Calculated properties

bilayer of SnSSe (S-Sn-Se from the bottom) on GaSe midway between AbbA BaC and AbbA CbA stacking, stacking notation starts at the bottom, capitals mark anions, common in-plane lattice imposed on the layers
functional: optB86b-vdW
remark: not checked against measurements
electrostatic potential step (vacuum above minus below): 195.0 mV

CdI2-type ZnBr2 layer stacked antiparallel on SnS2 in the AbC BaC configuration, stacking notation starts at the bottom, capitals mark anions, common in-plane lattice imposed on the layers
functional: HSE06-D3(BJ) on r²SCAN+rVV10 geometries
remark: not checked against measurements
electrostatic potential step (vacuum above minus below): 73.3 mV

bilayer of GaSe-type GaInTe2 (Te-Ga-In-Te from the bottom) in AbbA AccA stacking, registry given bottom first, anions in caps
functional: optB86b-vdW
remark: not checked against measurements
electrostatic potential step (vacuum above minus below): -149.5 mV

parallel-stacked MgBr2 (top)/GaSe (bottom) bilayer in the AbbA CaB configuration, stacking notation starts at the bottom, capitals mark anions, common in-plane lattice imposed on the layers
functional: optB86b-vdW
remark: not checked against measurements
electrostatic potential step (vacuum above minus below): 128.0 mV
interlayer shear mode of rigid layers: 13.8 cm-1
interlayer breathing mode of rigid layers: 28.0 cm-1

MgCl2 (top)/PtS2 (bottom) bilayer with antiparallel alignment and AbC BaC stacking, stacking notation starts at the bottom, capitals mark anions, common in-plane lattice imposed on the layers
functional: HSE06-D3(BJ) on r²SCAN+rVV10 geometries
remark: not checked against measurements
electrostatic potential step (vacuum above minus below): 109.8 mV

bilayer of ZrSSe (S-Zr-Se from the bottom) in AbC BaC stacking, registry given bottom first, anions in caps
functional: optB86b-vdW
remark: not checked against measurements
electrostatic potential step (vacuum above minus below): -105.6 mV
interlayer shear mode of rigid layers: 14.9 cm-1
interlayer breathing mode of rigid layers: 35.2 cm-1

a bilayer of PtSSe (S-Pt-Se from the bottom) on PtS2 in AbC CbA stacking, sites lettered from the bottom, anions in capitals, strained to a common lattice
functional: rev-vdW-DF2
remark: not checked against measurements
electrostatic potential step (vacuum above minus below): 700.5 mV

bilayer of α-In2Se3-type Ga2Te3 (fourfold side down) midway between AbBcA BcCaB and AbBcA CaAbC stacking, registry given bottom first, anions in caps
functional: rev-vdW-DF2
remark: not checked against measurements; rough, as the gap is nearly or fully closed; a layer's own planes slip at some shifts, so it may keep its form only by symmetry
electrostatic potential step (vacuum above minus below): -819.6 mV